Simulation summary

## 2H-aluminium nitride, defect pair of calcium on the aluminum site and hydrogen at an interstitial site, charge +1, spin 1/2, about C1 symmetry, nucleus: Al with 4 N at 1.85 to 1.94 Å, 1.94 Å from the atom with the most spin
PBEsol on HSE06 geometries results
quadrupole coupling eQVzz/h of ²⁷Al: 7.85 MHz
net spin on the atom (in its Voronoi cell): 0.001 electrons